First-principles data

According to r2SCAN+rVV10, the perovskite compound NdAlO3 (stress-free, space group R-3c) (remark: not checked against measurements; functionals give different space groups) has an average bond length d_av of Nd of 2.577 angstrom, a minimum bond length around Nd of 2.407 angstrom, an ECoN(Nd) of 10.2, a max. Nd displacement from ideal site of 0.00 angstrom, an average bond length d_av of Al of 1.890 angstrom and a minimum bond length around Al of 1.890 angstrom.